Calculated properties

With r2SCAN+rVV10, we obtain for Pt2CrO7 [P21] an energy of formation of -0.96 eV/atom.

With r2SCAN+rVV10, we obtain for Hg2ZnO3 [P21] an energy of formation of -0.70 eV/atom.

Calculations on tantalum tungsten carbide (TaWC$_{2}$) [P6$_{3}$/mmc] with r2SCAN yield an energy of formation of -0.24 eV/atom.

Calculations on chromium hafnium nitride (CrHf$_{3}$N$_{5}$) [Cm] with r2SCAN yield an energy of formation of -1.60 eV/atom.

Calculations on barium scandium fluoride (BaScF) [P4mm] with r2SCAN yield an energy of formation of -2.02 eV/atom.

Calculations on the Fe-Rh-Al compound FeRhAl$_{2}$ [P4/mmm] with r2SCAN yield an energy of formation of -0.67 eV/atom.

With r2SCAN, we obtain for the Mn-Zn compound Mn$_{3}$Zn [Pmmn] an energy of formation of -0.07 eV/atom.

Calculations on Ru$_{2}$SiO$_{6}$ [P2$_{1}$] with r2SCAN yield an energy of formation of -1.73 eV/atom.

Calculations on NdMn3V4O12 [Im-3] with r2SCAN+U yield an energy of formation of -2.56 eV/atom.

With r2SCAN, we obtain for rhodium vanadium oxide (Rh$_{7}$V$_{3}$O$_{20}$) [Cmmm] an energy of formation of -1.48 eV/atom.

Calculations on Ir4Ge3 [Pnma] with r2SCAN yield an energy of formation of -0.06 eV/atom.

Calculations on MgSO$_{3}$·5H$_{2}$O [P$\bar{1}$] with r2SCAN+rVV10 yield an energy of formation of -1.32 eV/atom.

When ZrO2 (baddeleyite, P21/c) is measured, the formation enthalpy is -1097.5 kJ/mol, or -3.7916 eV/atom (298 K). With r2SCAN, we obtain for cubic zirconia [Fm$\bar{3}$m] an energy of formation of -3.69 eV/atom.

With r2SCAN, we obtain for ZrTa2Zn [Pmma] an energy of formation of -0.10 eV/atom.

With r2SCAN+rVV10, we obtain for molybdenum manganese antimonide (MoMnSb$_{2}$) [Cm] an energy of formation of -0.07 eV/atom.

With r2SCAN, we obtain for Co2N [Pn-3m] an energy of formation of 0.31 eV/atom.

With r2SCAN, we obtain for niobium manganese gallium carbide (NbMn$_{2}$GaC$_{2}$) [P6$_{3}$/mmc] an energy of formation of -0.27 eV/atom.

Calculations on Cr6PdGa4 [P4/mmm] with r2SCAN yield an energy of formation of -0.14 eV/atom.

Calculations on copper tantalum oxide (Cu$_{2}$TaO$_{3}$) [P2/c] with r2SCAN yield an energy of formation of -1.89 eV/atom.

Calculations on Ge$_{2}$SiS$_{6}$ [Fdd2] with r2SCAN+rVV10 yield an energy of formation of -0.51 eV/atom.

Calculations on hafnium boride (Hf$_{3}$B) [P6$_{3}$/mcm] with r2SCAN yield an energy of formation of -0.23 eV/atom.

Calculations on K3Cu5Te4 [P-3m1] with HSE06+D3 yield an energy of formation of -0.48 eV/atom.

Calculations on Ni3Ga2Sb4 [P21/m] with r2SCAN+rVV10 yield an energy of formation of -0.23 eV/atom.

Calculations on CuIn$_{2}$AsSe$_{2}$ [I$\bar{4}$m2] with r2SCANh yield an energy of formation of -0.54 eV/atom.